Computed values

When ordered Hf₀.₅Ti₀.₅O₂ (P2₁, monoclinic) (uniaxial [100] strain of +1%) is calculated with HSE06, the theoretical minimum direct energy gap is 4.060 eV.
When HfSnS₄ (P-3m1, trigonal) (uniaxial [11-20] strain of +1.6%) is calculated with GW (G0W0 from PBE), the theoretical minimum direct energy gap is 2.518 eV.